Computed values

## Pd4Sr3Sb4 (Immm)
r2SCAN results
ΔH_f: -0.9 eV per atom

## InRhNiLa (Pmma)
r2SCAN results
ΔH_f: -0.6 eV per atom